Crystal, Space group, System, Functional, Mean atomic volume [A^3/atom]
Ti2Pt2GeSi, R3m, -0.8% (0001) biaxial strain, PBE, 17.3
GaAl3AsSb3, Cm, -, PBEsol, 27.5
Hf3Zr3WN7, I4mm, -, PBE, 11.6
Sm2Pt6Ni2P, Amm2, -, PBE, 17.3